Calculated properties

Compound & Space group & System & Method & Remark & Result & measured \\
\hline
Ga$_2$AlP$_2$As & Imm2 & - & GGA-PBEsol & doubtful & mean electron mass 0.36 m_e & - \\
antifluorite potassium monoxide & - & (110)-oriented surface, 11.2 Å thick film & GGA-PBEsol & - & electron affinity 1.34 eV & - \\
Nb2WMoSe8 & Pmm2 & neutral Nb vacancy (site 2 of 2), 24-atom cell & rev-vdW-DF2 & - & density of states within about 0.4 eV of the Fermi level 0.304 states/eV per atom & - \\
HfTaS2Te2 & P2/m & sheet, 3 layers & LDA & - & work function 4.90 eV & - \\
Al$_3$GaAs$_4$ & P-43m & - & GFN1-xTB (tight binding) & - & volume 22.2 Å³/atom & - \\
ordered Ba$_{0.5}$Sr$_{0.5}$HfO$_3$ & Cmmm, orthorhombic & - & GGA-PBE & - & mean distance from Ba to its 8 nearest neighbours 2.869 Å & - \\
rock-salt silver(I) chloride & Fm-3m & (001)-oriented surface, 16.3 Å thick film & LDA & - & ionization energy 5.62 eV & AgCl (Fm-3m): ionisation energy 6 eV (photoemission threshold) \\
Pt$_3$NiS$_4$ & Pmmm & (110)-oriented surface, 9.0 Å thick film & GGA-PBE & - & electron affinity 5.13 eV & - \\
InGa$_3$S$_4$ & - & 2D slab & MACE-MPA-0+D3(BJ) (machine-learned potential) & doubtful: the cell and its end members may not have kept one structure & energy of mixing from InS and GaS as such sheets 17.84 meV/atom & - \\
VHfZrNbO8 & I-4 & - & MACE-MPA-0 (machine-learned potential) & - & highest zone-centre vibration of the computed cell 757.0 cm⁻¹ & - \\
In$_2$GaSb$_2$As & Imm2 & - & GGA-PBEsol & - & volume 30.3 Å³/atom & - \\
Al$_6$P$_4$AsSb & Cm & neutral point defect Va$_{P}$ (site 4 of 4), 36-atom simulation cell & revTPSS & doubtful & net spin moment of the cell 0.333 μB; largest spin moment on one atom 0.031 μB & - \\
half-Heusler ScPdSb & F-43m & (110)-oriented surface, 4.4 Å thick film & WC & - & ionization energy 3.88 eV & - \\
Ga$_2$PSb & - & thin film exposing the (11-20) face, ≈8-Å-thick layer, film plane {110} in the underlying cubic frame, outermost Sb exchanged for Bi & GGA-PBE & - & electron affinity 3.74 eV & - \\
WMoS2Se2 & P3m1 & Cl substituting for Se (next to 3 Mo), 1 in 8 & PBE+D3(BJ) & doubtful & net spin moment of the cell 0.161 μB; largest spin moment on one atom 0.045 μB & - \\
AuCd & P-6m2 & (11-20)-oriented surface, 6.1 Å thick film & PBE+D3 & doubtful: it includes the strain energy of another functional's geometry & surface energy 1.12 J/m2 & - \\
HfTiGe2O8 & Immm & - & GGA-PBE & - & hole mass (harmonic mean over directions) 1.802 m_e; highest zone-centre vibration of the computed cell 790.8 cm⁻¹; energy of mixing from TiGeO4 and HfGeO4 in the Cmmm structure 3.677 meV/atom & - \\
Ti$_4$Nb$_3$Al$_9$ & P4/mmm & point defect Hf$_{Ti}$ (site 2 of 3), 1 out of 8 & optB88-vdW & - & density of states within about 0.4 eV of the Fermi level 0.626 states/eV per atom & - \\
SrCuP & P6$_3$/mmc & point defect Cd$_{Cu}$, x_Cd = 12.5% & GGA-PBE & doubtful & density of states within about 0.4 eV of the Fermi level 0.223 states/eV per atom & - \\
TaNbGa6 & C2/m & (010) surface, 7.7 Å film & GGA-PBE & - & density of states within about 0.2 eV of the Fermi level 0.536 states/eV per atom & - \\
HfTa$_2$Si$_6$ & C222 & (001)-oriented surface, 6.6 Å thick film & r²SCAN & - & mean distance to the nearest neighbour 2.567 Å; distance between the film's outermost nuclei 4.545 Å; shortest distance between two atoms 2.536 Å & - \\
Al$_2$BN$_3$ & Cmc2$_1$ & (100)-oriented surface, 4.5 Å thick film & PBE0@PBE & - & ionization energy 5.74 eV & - \\
tausonite (strontium titanium oxide) & - & neutral point defect Ti$_{Sr}$, 40-atom simulation cell & GGA-PBEsol & - & mean outward shift of the defect site's first shell of neighbours -0.056 Å; largest shift of a host atom 0.056 Å & - \\
ScInAlN3 & Imm2 & (010) surface, 8.9 Å film & GGA-PBEsol & - & mean distance to the nearest neighbour 2.121 Å; distance between the film's outermost nuclei 6.839 Å; shortest distance between two atoms 2.061 Å & - \\
InGaSe$_2$ & P6$_3$mc & 2D slab, thickness 1 layer & LDA+SOC & doubtful & electron affinity 4.82 eV & - \\
Ti$_2$GaAl & P4/mmm & (110)-oriented surface, 6.0 Å thick film & GGA-PBEsol & - & calculated band gap 0.00 eV & - \\
Zr$_5$Te$_4$ & I4/m & (110)-oriented surface, 15.2 Å thick film & r²SCAN & - & surface energy 0.50 J/m2 & - \\
rock-salt ZrC & Fm-3m & (001) surface, 14.0 Å film & LDA & doubtful: it includes the strain energy of another functional's geometry & surface energy 1.95 J/m2 & ZrC (Fm-3m): mean surface energy 0.9 J/m² \\
Ge3Si & P2/m & In substituting for Ge (next to 3 Ge and 1 Si), 1 in 24 & PET-OMAD-S (machine-learned potential) & - & substitution energy 0.74 eV & - \\
Pb$_5$CdS$_5$Te & P1 & neutral point defect Va$_{Pb}$ (site 5 of 5), 24-atom simulation cell & GGA-PBE & - & mean outward shift of the defect site's first shell of neighbours 0.187 Å; largest shift of a host atom 0.831 Å & - \\
Rb$_2$Sn$_2$O$_3$ & R-3m & - & LDA & - & energy of formation -1.69 eV/atom & - \\
GeSc$_2$Se$_2$Te$_2$ & Imm2 & (100)-oriented surface, 8.6 Å thick film & rVV10 & - & calculated band gap 0.54 eV & - \\